First-principles data

| crystal | space group | system | theory | remark | result |
|---|---|---|---|---|---|
| triclinic InGaTeS5 | P1 | - | mBJ | doubtful | hole mass (harmonic mean over directions) 7.518 m_e |
| monoclinic Rb2KTlBr4 | P2/m | Te incorporated on the Br sublattice (next to 2 K, 3 Rb and 1 Tl), 1/16 substitution | GGA-PBEsol | - | net spin moment of the cell 1 μB; largest spin moment on one atom 0.377 μB |
| Mg3Hf3Zr | P63/m | (0001) surface, 12.3 Å film | PET-MAD-S 1.6 (machine-learned potential) | - | surface energy 1.43 J/m² |
| cubic Sr4TaTi3O12 | Im-3m | neutral native O interstitial, 40-site supercell, all Δμ = 0 relative to the elemental phases | MACE-MPA-0 (machine-learned potential) | - | defect formation energy 0.26 eV |